Simulation summary

At the r²SCAN+rVV10 level, cubic carbon (100) covered by tetragonal pentatantalum trisilicide (211), lattice match 2 shows a shortest interfacial contact distance of 1.82 angstrom.
At the r²SCAN+rVV10 level, tetragonal PrSF (001) covered by hexagonal carbon (0001) shows a shortest interfacial contact distance of 3.56 angstrom and an interface dipole potential step ΔV of -0.620 eV.
According to r²SCAN+rVV10, cubic BaNbO3 (110) covered by L21 Co2FeGa (110) has a shortest interfacial contact distance of 1.89 angstrom.
At the r²SCAN+rVV10 level, tetragonal silver hexafluorotantalate (110) covered by orthorhombic dicobalt silicide (001) shows a shortest interfacial contact distance of 2.06 angstrom and an interface dipole potential step ΔV of -1.97 eV.
At the r²SCAN+rVV10 level, tetragonal Hg2GeSe4 (001) covered by fcc platinum (100) shows a shortest interfacial contact distance of 2.39 angstrom and an interface dipole potential step ΔV of 0.915 eV.
At the r²SCAN+rVV10 level, tetragonal hafnium oxide (100) covered by tetragonal tantalum dioxide (100) shows a shortest interfacial contact distance of 1.87 angstrom and an interface dipole potential step ΔV of 2.70 eV.
According to r²SCAN+rVV10, orthorhombic bismuth metasilicate (100) covered by orthorhombic tantalum(V) nitride (110) has a shortest interfacial contact distance of 2.03 angstrom and an interface dipole potential step ΔV of 0.597 eV.
According to r²SCAN+rVV10, hexagonal SrAgP (10-10) covered by cubic neodymium monoselenide (100) has a shortest interfacial contact distance of 2.49 angstrom and an interface dipole potential step ΔV of -0.360 eV.
At the r²SCAN+rVV10 level, tetragonal platinum(II) sulfide (101) covered by fcc platinum (111) shows a shortest interfacial contact distance of 2.23 angstrom and an interface dipole potential step ΔV of 0.624 eV.
According to r²SCAN+rVV10, orthorhombic BaSiN2 (010) covered by B2 ErMg (100) has a shortest interfacial contact distance of 2.48 angstrom and an interface dipole potential step ΔV of 3.47 eV.
At the r²SCAN+rVV10 level, Fm-3m Ag(100) on Pnnm FeAs2(101) shows a shortest interfacial contact distance of 2.57 angstrom and an interface dipole potential step ΔV of -0.686 eV.
At the r²SCAN+rVV10 level, Fm-3m Pb(100) on I41/a BaAu2O4(112) shows a shortest interfacial contact distance of 2.19 angstrom and an interface dipole potential step ΔV of -1.38 eV.